DFT results

We ran HSE06 hybrid DFT on Cu$_{3}$Zn [P4/mmm, #123] and found that its near-Fermi-level density of states (DOS, window half-width ≈ 0.2 eV) is 0.234 states/eV per atom and its mean carrier speed at the Fermi energy is 12.13 10⁵ m/s.